Computed values

Q: What does r²SCAN+U give for Ba2Ni(BO3)2 (space group C2/m) (for T = 300 K)?
A: The cutoff frequency for 50% of the phonon heat transport in 100 nm grains is 69 1/cm and the cutoff frequency for 90% of the phonon heat transport in 100 nm grains is 212 1/cm.

Q: What does r²SCAN+rVV10 give for YScSe3 (space group R3) (at 600 K)?
A: The cutoff frequency for 50% of the phonon heat transport in 100 nm grains is 47 1/cm and the cutoff frequency for 90% of the phonon heat transport in 100 nm grains is 124 1/cm.

Q: What does r²SCAN give for MgPt(BO3)2 (space group R-3) (at 600 K)?
A: The cutoff frequency for 50% of the phonon heat transport in 100 nm grains is 112 1/cm and the cutoff frequency for 90% of the phonon heat transport in 100 nm grains is 285 1/cm.

Q: What does r²SCAN give for RaAl4S7 (space group Pmn21) (at 600 K)?
A: The cutoff frequency for 50% of the phonon heat transport in 100 nm grains is 111 1/cm and the cutoff frequency for 90% of the phonon heat transport in 100 nm grains is 360 1/cm.

Task: estimate the r²SCAN result for Ca7SnN6 (space group Ibam) (for T = 600 K).
Answer: cutoff frequency for 50% of the phonon heat transport in 100 nm grains 67 1/cm and cutoff frequency for 90% of the phonon heat transport in 100 nm grains 260 1/cm

Q: What does r²SCAN give for Ba2CaMgAl2F14 (space group C2/c) (at 600 K)?
A: The cutoff frequency for 50% of the phonon heat transport in 100 nm grains is 54 1/cm and the cutoff frequency for 90% of the phonon heat transport in 100 nm grains is 371 1/cm.

Q: What does r²SCAN+rVV10 give for rhombohedral BN (for T = 300 K)?
A: The cutoff frequency for 50% of the phonon heat transport in 100 nm grains is 445 1/cm and the cutoff frequency for 90% of the phonon heat transport in 100 nm grains is 780 1/cm.

Task: estimate the r²SCAN+rVV10 result for In(TeO3)Cl (space group P21/c) (at 300 K).
Answer: cutoff frequency for 50% of the phonon heat transport in 100 nm grains 48 1/cm and cutoff frequency for 90% of the phonon heat transport in 100 nm grains 178 1/cm

Task: estimate the r²SCAN result for CaGaO(BO3) (space group Ccc2) (for T = 300 K).
Answer: cutoff frequency for 50% of the phonon heat transport in 100 nm grains 59 1/cm and cutoff frequency for 90% of the phonon heat transport in 100 nm grains 196 1/cm

Task: estimate the r²SCAN result for MoFeGe (space group F-43m) (for T = 300 K).
Answer: cutoff frequency for 50% of the phonon heat transport in 100 nm grains 151 1/cm and cutoff frequency for 90% of the phonon heat transport in 100 nm grains 233 1/cm

Q: What does r²SCAN+rVV10 give for KAlTe2 (space group I4/mcm) (for T = 300 K)?
A: The cutoff frequency for 50% of the phonon heat transport in 100 nm grains is 62 1/cm and the cutoff frequency for 90% of the phonon heat transport in 100 nm grains is 305 1/cm.

Q: What does r²SCAN give for KAgNpS3 (space group Cmcm) (at 300 K)?
A: The cutoff frequency for 50% of the phonon heat transport in 100 nm grains is 45 1/cm and the cutoff frequency for 90% of the phonon heat transport in 100 nm grains is 103 1/cm.

Q: What does r²SCAN give for BaSc2Si3O10 (space group P21/m) (at 600 K)?
A: The cutoff frequency for 50% of the phonon heat transport in 100 nm grains is 74 1/cm and the cutoff frequency for 90% of the phonon heat transport in 100 nm grains is 414 1/cm.

Task: estimate the r²SCAN+rVV10 result for YPaSe4 (space group C2/m) (for T = 600 K).
Answer: cutoff frequency for 50% of the phonon heat transport in 100 nm grains 48 1/cm and cutoff frequency for 90% of the phonon heat transport in 100 nm grains 103 1/cm

Task: estimate the r²SCAN+U+rVV10 result for NiBr2 (space group R-3m) (for T = 600 K).
Answer: cutoff frequency for 50% of the phonon heat transport in 100 nm grains 72 1/cm and cutoff frequency for 90% of the phonon heat transport in 100 nm grains 116 1/cm

Q: What does r²SCAN+rVV10 give for ordered W0.5Mo0.5S2 (space group P-3m1) (for T = 300 K)?
A: The cutoff frequency for 50% of the phonon heat transport in 100 nm grains is 117 1/cm and the cutoff frequency for 90% of the phonon heat transport in 100 nm grains is 173 1/cm.

Q: What does r²SCAN give for FeRuP4 (space group P2/m) (at 600 K)?
A: The cutoff frequency for 50% of the phonon heat transport in 100 nm grains is 181 1/cm and the cutoff frequency for 90% of the phonon heat transport in 100 nm grains is 315 1/cm.

Q: What does r²SCAN give for wurtzite BeTe (space group P63mc) (at 300 K)?
A: The cutoff frequency for 50% of the phonon heat transport in 100 nm grains is 97 1/cm and the cutoff frequency for 90% of the phonon heat transport in 100 nm grains is 134 1/cm.

Task: estimate the r²SCAN+rVV10 result for haydeeite (Cu3Mg(OH)6Cl2) (for T = 300 K).
Answer: cutoff frequency for 50% of the phonon heat transport in 100 nm grains 75 1/cm and cutoff frequency for 90% of the phonon heat transport in 100 nm grains 191 1/cm

Q: What does r²SCAN give for 2H-AlP (for T = 300 K)?
A: The cutoff frequency for 50% of the phonon heat transport in 100 nm grains is 152 1/cm and the cutoff frequency for 90% of the phonon heat transport in 100 nm grains is 277 1/cm.

Task: estimate the r²SCAN result for LaAgO2 (space group P63/mmc) (for T = 300 K).
Answer: cutoff frequency for 50% of the phonon heat transport in 100 nm grains 55 1/cm and cutoff frequency for 90% of the phonon heat transport in 100 nm grains 168 1/cm

Q: What does r²SCAN+rVV10 give for SnSe2 (space group R-3m) (for T = 600 K)?
A: The cutoff frequency for 50% of the phonon heat transport in 100 nm grains is 63 1/cm and the cutoff frequency for 90% of the phonon heat transport in 100 nm grains is 131 1/cm.

Task: estimate the r²SCAN result for NaSmGeO4 (space group Pnma) (at 300 K).
Answer: cutoff frequency for 50% of the phonon heat transport in 100 nm grains 65 1/cm and cutoff frequency for 90% of the phonon heat transport in 100 nm grains 177 1/cm

Task: estimate the r²SCAN+U result for SrFe2(SeO3)4 (space group P2/m) (for T = 300 K).
Answer: cutoff frequency for 50% of the phonon heat transport in 100 nm grains 59 1/cm and cutoff frequency for 90% of the phonon heat transport in 100 nm grains 209 1/cm